adsorbed cyclic CH2CH2CH2CH2CH2 on the Ti5Si3(0001) surface exposing both Si and Ti by rev-vdW-DF2 (remark: the program warned about an electronic state) → shortest bond from adsorbate H to surface Ti 2.11 Å, longest C-C bond length within the adsorbate 1.55 Å, C-H bond length within the adsorbate 1.16 Å